First-principles data

Al<sub>8</sub>SbAs<sub>7</sub> in F-43m, aluminum-site rhenium, ordered alloy, 16e site, first shell of 3 As and 1 Sb atoms, mean neighbour distance 2.49 Å by DD-RSH-CAM → nearest-neighbor Re-As distance (charge state +2) 2.41 Å, displacement of Re from the lattice site in charge state +2 0.09 Å, nearest-neighbor Re-As distance (charge state +1) 2.41 Å, displacement of Re from the lattice site in charge state +1 0.06 Å, nearest-neighbor Re-As distance (charge state 0) 2.41 Å, displacement of Re from the lattice site in charge state 0 0.03 Å
Al<sub>3</sub>InAs<sub>4</sub> in P-43m, indium-site rhenium, ordered alloy by DFT-HSE06 → nearest-neighbor Re-As distance (charge state +2) 2.41 Å, displacement of Re from the lattice site in charge state +2 0.03 Å, nearest-neighbor Re-As distance (charge state +1) 2.42 Å, displacement of Re from the lattice site in charge state +1 0.02 Å, nearest-neighbor Re-As distance (charge state 0) 2.41 Å, displacement of Re from the lattice site in charge state 0 0.02 Å
AlGa<sub>7</sub>As<sub>8</sub> in F-43m, gallium-site rhenium, ordered alloy, Wyckoff position 4a, coordinated by 4 As at an average distance of 2.46 Å by DFT-HSE06 → nearest-neighbor Re-As distance (charge state +1) 2.40 Å, displacement of Re from the lattice site in charge state +1 0.03 Å, nearest-neighbor Re-As distance (charge state 0) 2.39 Å, displacement of Re from the lattice site in charge state 0 0.00 Å